DFT results

When tetragonal (P42/nmc) Hf0.75Zr0.25O2 with Ca on 3.12% of the cation sites and compensating vacancies on 1.56% of the O sites (stress-free, one quasi-random Hf23Zr8CaO63 cell) is calculated with r2SCAN+rVV10, the density ρ is 9.194 g/cm^3 and the effective infrared-active mode frequency is 172 cm-1.
We ran HSE06 on the H_{i}-Va_{O} complex in baddeleyite-type HfO2 (4-fold Hf-coordinated O site, mean distance 2.20 Å, total magnetic moment 0 μB for q = -1 and 1 μB for q = -2) (remark: from an extrapolated curve; such barriers missed their lab check, and real ones can be far lower) and found that its ΔEb for e⁻ capture (Marcus), initial charge state -1 is 0.07 eV.
We ran rev-vdW-DF2 on the cleavage of CH3CH2I* into CH2CH2I* and H* on the (111) face of rhodium predosed with 2.5 Me-amd per square nanometre (1.57 nm² cell, Me-amd: N,N'-dimethylacetamidinate) (remark: this method missed its lab check on clean surfaces' barriers; a reactant or product has no intact minimum) and found that its activation barrier relative to the adsorbed reactant is 1.00 eV and its TS energy vs. gas-phase reactant is -0.03 eV.
When the N_{O}-N_{O} complex in hafnon (HfSiO4) (spin-1/2 center with charge +1 and roughly C1 symmetry) is calculated with PBEsol on HSE06 geometries (remark: a lower, rearranged state exists), the summed spin population Σρ(Hf) is 0.04 electrons, the summed spin population Σρ(N) is 0.78 electrons, the summed spin population Σρ(O) is 0.14 electrons and the summed spin population Σρ(Si) is 0.04 electrons.
We ran HSEsol on the Li_{Be}-Li_{Be} complex in wurtzite BeO (ground-state structure at each charge state q) (remark: not checked against measurements) and found that its (+1/0) donor level above the valence band is 0.20 eV, its pressure coefficient of the (+1/0) charge transition level with respect to the valence band edge is -3 meV/GPa and its linear pressure coefficient of E_CBM − ε(+1/0) is 53 meV/GPa.
We ran r2SCAN on an In atom (bonded to 5 O and 1 H; to 5 O without the defect; 1.95 Å from the defect) at interstitial H (charge -1; as H on metal; nearest metals Zn at 1.9 Å, In at 1.9 Å, In at 2.1 Å, In at 3.1 Å and In at 3.2 Å) in amorphous mixed oxide of indium, gallium and zinc in the atomic proportions 3:1:1 (remark: such values missed their lab check, which had only other elements; a learned potential made the glass; usually not the lowest form at this charge; includes a lasting rearrangement of the glass) and found that its C_Q (e²qQ/h) of ¹¹⁵In is -233 MHz and its asymmetry ηQ of the quadrupole coupling tensor is 0.81.
We ran HISS on Ge on Si's site next to interstitial H in beta-Si3N4 (P63/m) (net spin 0 μB at charge +1 and 1 μB at charge 0) (remark: it has rearranged away from the named sites; one charge is never the lowest (negative U); from an extrapolated curve; such values missed their lab check) and found that its reorganization energy in charge state 0, from the optimized geometry of charge state +1 is 3.07 eV.
When the etch step (*Ge)GeBr3 + HBr(g) → *GeH + GeBr4(g) (HBr breaking the last Ge-Ge back bond; once the site has reacted with 2 HBr) on dimerized Ge(100)-(2×1) with one terminal Ge-Br bond per dimer atom (1.28 nm² surface cell) is calculated with RPBE//r2SCAN+rVV10 (remark: r2SCAN+rVV10 missed its lab check on barriers; a barrierless path may exist; a higher saddle may lie on the way; includes the strain of a crowded layer; the saddle covers only a later part of the step), the ΔE‡ relative to the adsorbed reactants is -0.38 eV, the E(TS) − E(separated reactants) is -0.31 eV and the ΔE_overall (maximum of later-state minus earlier-state energy, incl. desorption) is 0.07 eV.
We ran r2SCAN on a regular O atom near the interface of SiO2 on Si0.75Ge0.25(001) strained to Si (0.2 Å into the Si0.75Ge0.25 from interface 2, total charge +1, reaction: H in a bond of the channel → H on the interface's O) (remark: one path at one site in one model; not checked against measurements) and found that its energy of reaction (final minus initial state) is 0.09 eV.
When the reaction Si-O + H2S → Si-SH + H-O of one molecule with one Si-O bond in organosilicate glass (SiCOH) in porous form (methyl:Si = 2:3, cell formula Si27C18O45H54) (at a typical Si–O–Si linkage of 143°, breaking bond 1.63 Å, target Si bonded to 3 O and 1 C, leaving O to 2 Si) is calculated with transition-state theory on r2SCAN+rVV10 (remark: not checked against measurements; the glass is a bond-switching model; may be several orders of magnitude too high; rough, as the saddle's unstable mode wasn't resolved; no tunnelling or back reaction), the log10(k/s⁻¹) at 25 °C, with the molecule already next to the bond is -29.4 and the log10 of the reaction rate per bond in s⁻¹ at 25 °C, in equilibrium with the gas at 1 bar is -30.8.
When the reactant complex of the gas-phase protolysis Pt(CH3)2CpCl + HCl → Pt(CH3)CpCl2 + CH4 (singlet) is calculated with ωB97X-D3(BJ), the scissile Pt–C bond distance is 2.05 Å, the Mayer bond order for the platinum–carbon bond that undergoes cleavage in the reaction is 0.94, the scissile H–Cl bond distance is 1.31 Å, the Mayer bond order for the hydrogen–chlorine bond that undergoes cleavage in the reaction is 0.89, the r(Pt–Cl) for the bond made in the reaction is 3.96 Å and the MBO(Pt–Cl) for the bond formed during the reaction is 0.05.
When an O atom (bonded to 1 In and 2 Ga at 1.87 to 2.17 Å) in amorphous mixed oxide of indium, gallium and zinc in the atomic proportions 2:3:1 (undefected host, quenched structure no. 4) is calculated with HSE06 on r2SCAN geometries (remark: such values missed their lab check; a learned potential made the glass), the oxygen-17 quadrupolar coupling C_Q is 4.81 MHz.
We ran r2SCAN on the polar Pca2₁ phase of HfO2 doped with N on 3.12% of anion sites and compensated by vacancies on 1.56% of O sites ((001) film, -2% biaxial strain, Hf32O61N2 supercell, uniform switching with O crossing the cation planes via Pbcm) (remark: the same calculation in r2SCAN+rVV10 missed its lab check; real films switch at far lower fields) and found that its Ec (intrinsic, max. path slope, forward) is 23.2 MV/cm and its intrinsic coercive field from the maximum slope of the switching path, backward is 21.2 MV/cm.
When the Va_{O}-B_{Mg} complex in periclase (MgO) (charge 0, spin 1/2, about Cs symmetry, nucleus: Mg with 5 O at 2.05 to 2.13 Å and 1 B at 2.48 Å, 2.48 Å from the atom with the most spin, mean of 2 alike) is calculated with PBEsol on HSE06 geometries (remark: the isotropic part lacks core polarization), the isotropic part of the ²⁵Mg hyperfine tensor is -8.51 MHz and the b(²⁵Mg) = (A∥ − a)/2 is -0.82 MHz.
We ran LC-ωPBE-D3(BJ)/SMD//B3LYP-D4 on the aqueous cleavage of the Si-N bond of Si(OH)3-NHSiH3 (a cluster model of silicon nitride) by acid hydrolysis with H3O⁺ (no further explicit waters, etchant at 1 mol/L, associative path) (remark: this method missed its lab check; the change with temperature is unreliable; with so few waters the barrier may be far off; ωB97M-V's Si-N barriers are far below those from measured etch rates) and found that its log10(k_Eyring/s⁻¹) per bond at 80 °C with 1 mol/L etchant is 4.0 and its log10(k_Eyring/s⁻¹) per bond at 160 °C with 1 mol/L etchant is 5.7.
When Al_Sn in a puckered SnSe single layer without substrate is calculated with r2SCAN+rVV10 (remark: a further charge may be stable), the equilibrium charge state at midgap is 1 e.
We ran optB88-vdW//rev-vdW-DF2 on HCl on IrSi(011) (axes b < a < c), Si termination, precovered with 10.2 P per nm² (surface cell area 1.57 nm²) (remark: the same calculation in rev-vdW-DF2 missed its lab check on clean surfaces) and found that its adsorption energy E_ads (negative = bound) is -0.30 eV and its adsorption energy relative to that on the clean surface (positive = destabilized) is 0.07 eV.
When an S vacancy with added 2 H near the interface of amorphous HfO2 on monolayer MoS2 (1.5 Å into the monolayer MoS2 from interface 1) is calculated with HSE06+D3(BJ) (remark: one site in one model; a nearby site is lower; a lower state of another sort isn't counted; a broken-symmetry spin state; its depth differs with its charge; not checked against measurements), the total detachment energy of 2 H to free atoms at unchanged charge state -1 is 5.41 eV.
We ran r2SCAN on V_Al with 2 added H near the a-Al2O3/a-InGaZnO4 interface (in the amorphous Al2O3, 1.8 Å away from interface 1) (remark: one site in one model; this method missed its lab check) and found that its O–H interatomic distance, q = -1 is 0.987 Å, its ν̃_harm(O-H), charge state -1 is 3321 cm-1, its anharmonic O–H stretching frequency, charge state -1 is 3041 cm-1, its harmonic ν̃(O–D) for defect charge -1 is 2418 cm-1 and its anharmonic ν(O-D), q = -1 is 2270 cm-1.
When the dissociation of adsorbed Al(N(CH3)2)(Cp) into adsorbed Al(Cp) and N(CH3)2 fragments on the Al/Ru-terminated RuAl(110) surface is calculated with harmonic transition-state theory on RPBE//rev-vdW-DF2 (remark: an adsorbate's ring lies on the surface, and has nearly left its metal; the saddle has no imaginary mode on a rigid slab; a much lower path may exist), the log10 of the forward rate constant in s⁻¹ at 200 °C is 3.0, the log10 of the forward rate constant in s⁻¹ at 300 °C is 4.8, the log10 of the forward rate constant in s⁻¹ at 400 °C is 6.1 and the log10(k_rev/s⁻¹) at 300 °C, per site at unit coverages is 9.9.
When an N atom (in C2H6N; bonded to 2 C, and to 2 Zn of the surface) of the adsorbed product of the step Sn(NMe2)4 → Sn(NMe2)3* + NMe2* on bare wurtzite ZnO(10-10) surface (adsorption density 0.75 nm⁻²) is calculated with r2SCAN on r2SCAN+rVV10 geometries (remark: the product may have lower forms), the net Bader charge of the nitrogen atom in the ground state is -1.19 e, the final-state Bader charge of N, including the core-hole charge is -1.18 e and the adsorbate's uptake of Bader electrons in response to core ionisation (overstates the charge transfer) is 0.36.
We ran PBEsol on r2SCAN+rVV10 geometries on Zr in place of Hf at the 180° domain wall on (010) in polar orthorhombic (Pca21) HfO2 (with the tetragonal pattern kept and the polar layers in register, at -2% biaxial strain across the polar axis, charge 0, defect at (0, 0, 0) of the non-polar parent's cell, one defect per 52 Å² of wall, wall moving with oxygen staying in its cation tetrahedron) (remark: not checked against measurements) and found that its energy barrier for the domain wall to step through the defect in the easier direction is 0.094 eV, its domain-wall step barrier through the defect, harder direction is 0.132 eV, its Ea for domain-wall motion past the defect (overall, easy direction) is 0.164 eV, its maximum cumulative energy rise as the domain wall passes the defect, harder direction is 0.167 eV and its total barrier to moving the same area of domain wall with no defect present is 0.131 eV.
We ran r2SCAN+rVV10 on a surface F atom (bonded to Al, and to Zr of the adsorbate; 0.1 Å below the adsorbate-free surface's top heavy atom; one of 2 alike) beside intact adsorbed ZrCl4 on AlN(0001), with three F for every four top Al atoms (coverage 1.00 per nm²) (remark: the slab has an unscreened polarization field; a bond of the surface opens) and found that its fluorine–aluminum bond length is 1.72 Å and its r(F_surf–Zr_ads) is 2.14 Å.
We ran r2SCAN+rVV10 on a surface Ga atom (bonded to 3 O, and to N of the adsorbate; 0.3 Å below the adsorbate-free surface's top heavy atom) beside reacted SiH(NMe2)3 (split into C4H12N2Si (on Ga and O), H (on Ga) and C2H6N (on Ga)) on clean β-Ga2O3(010) surface (adsorption density 0.73 nm⁻²) (remark: the surface is metastable, as it has a lower form; other products may be lower) and found that its length of the shortest gallium–oxygen bond is 1.77 Å, its longest Ga-O bond distance is 1.92 Å and its r(Ga_surf–N_ads) is 1.99 Å.